Simulation summary

A defect pair of an oxygen interstitial and a substitutional gold impurity in silicon (charge 0, spin 1/2, about Cs symmetry, nucleus: Si with 4 Si at 2.35 to 2.36 Å, 2.36 Å from the atom with the most spin, mean of 2 alike) was studied in DD-PBE0 on HSE06 geometries (remark: the isotropic part lacks core polarization), where its isotropic ²⁹Si hyperfine coupling a equals -14.6 MHz and its axial ²⁹Si hyperfine coupling b (A∥ = a + 2b) equals -4.05 MHz. A nickel atom occupying a silicon lattice site in 4H-silicon carbide (4H polytype, charge -1, spin 3/2, on the hexagonal site of Si, about C3v symmetry, nucleus: Si with 4 C at 1.85 to 1.90 Å, 3.08 Å from the atom with the most spin, mean of 3 alike) was studied in PBEsol on HSE06 geometries (remark: the isotropic part lacks core polarization), where its isotropic ²⁹Si hyperfine coupling a equals -2.13 MHz and its axial ²⁹Si hyperfine coupling b (A∥ = a + 2b) equals -0.62 MHz.